Computed values

Crystal	Space group	Method	Result	experiment
Bi2Pb2Se5	P-3m1	HSE06 hybrid DFT	theoretical least direct gap 0.92 eV; theoretical band gap with spin-orbit coupling 0.28 eV	-
chalcopyrite GaCuSe2	I-42d	HSE06 hybrid DFT	theoretical least direct gap 1.36 eV; density 5.45 g/cm³; energy above competing phases -93 meV/atom	band gap 1.68 eV (bulk), density 5.56 g/cm³ (chalcopyrite)
Bi2Na4O5	P-1	HSE06 hybrid DFT	theoretical least direct gap 3.15 eV	-
CoAsS	P213	HSE06 hybrid DFT	theoretical least direct gap 2.09 eV; theoretical band gap with spin-orbit coupling 1.72 eV	CoAsS (cobaltite, Pca21): band gap 0.6 eV (298 K)
BiZrO4	P-1	HSE06 hybrid DFT	theoretical least direct gap 2.11 eV	-
Al4GeSb2Te	I-42m	HSE06+D3	theoretical least direct gap 1.55 eV; theoretical band gap with spin-orbit coupling 1.35 eV; density 4.25 g/cm³; energy above competing phases 18 meV/atom	-
Ta2ZnO6	P42/mnm	HSE06 hybrid DFT	theoretical least direct gap 4.51 eV	Ta2ZnO6 (Pbcn): band gap 4.36 eV
Ti2Cd3O7	Cmc21	HSE06 hybrid DFT	theoretical least direct gap 3.63 eV; theoretical band gap with spin-orbit coupling 3.63 eV	-